DFT results

Calculations on gallium incorporated on the niobium sublattice (Ga_Nb) in ferroelectric lithium niobate (space group R3c, rhombohedral) (1 in 8) with HSE06 yield a calculated maximum bandgap in the neighbourhood of the Fermi energy of 2.570 eV, a calculated E_LUMO − E_HOMO of 1.524 eV, a total magnetization of the cell of 2 Bohr magnetons and a max. atomic spin moment ms of 0.532 Bohr magnetons. In experiments on undoped LiNbO3 (trigonal, R3c), the band gap is 4.0 eV.

Calculations on titanium incorporated on the germanium sublattice (Ti_Ge) (site 1 of 2) in germanium disulfide (GeS2) (space group Fdd2, orthorhombic) (1 in 12) with DD-RSH-CAM yield a calculated maximum bandgap in the neighbourhood of the Fermi energy of 3.571 eV and a calculated E_LUMO − E_HOMO of 3.571 eV. In the lab, undoped GeS2 (phase not stated) shows a band gap of 3.4 eV.

With r2SCAN, we obtain for a neutral potassium interstitial (K_i) in potassium dichloroiodate (KICl2) (space group C2/c, monoclinic) (32-atom cell) a calculated maximum bandgap in the neighbourhood of the Fermi energy of 1.679 eV and a calculated E_LUMO − E_HOMO of 0.000 eV.

Calculations on the neutral tungsten vacancy (V_W) (next to 3 S and 3 Se) in a sheet of W2SnS4Se2 (27-atom cell) with PBEsol yield a calculated maximum bandgap in the neighbourhood of the Fermi energy of 0.365 eV and a calculated E_LUMO − E_HOMO of 0.365 eV.

With r2SCAN+D3(BJ), we obtain for a neutral copper interstitial (Cu_i) in GaAl3P2As2 (space group R3m, rhombohedral) (32-atom cell) a calculated maximum bandgap in the neighbourhood of the Fermi energy of 1.298 eV and a calculated E_LUMO − E_HOMO of 0.000 eV.

With vdW-DF2, we obtain for zinc incorporated on the cadmium sublattice (Zn_Cd) in NiCdF6 (space group R-3, rhombohedral) (1 in 4) a calculated maximum bandgap in the neighbourhood of the Fermi energy of 1.041 eV and a calculated E_LUMO − E_HOMO of 1.041 eV.

With GW (G0W0 from r2SCAN), we obtain for the neutral fluorine vacancy (V_F) in LiTl2GaF6 (space group P-3m1, trigonal) (30-atom cell) a calculated maximum bandgap in the neighbourhood of the Fermi energy of 3.561 eV and a calculated E_LUMO − E_HOMO of 2.641 eV.

Calculations on lithium incorporated on the magnesium sublattice (Li_Mg) in MgZnSiO4 (space group Pmc21, orthorhombic) (1 in 4) with HSE06 yield a calculated maximum bandgap in the neighbourhood of the Fermi energy of 4.619 eV, a calculated E_LUMO − E_HOMO of 0.472 eV, a total magnetization of the cell of 1 Bohr magnetons and a max. atomic spin moment ms of 0.281 Bohr magnetons.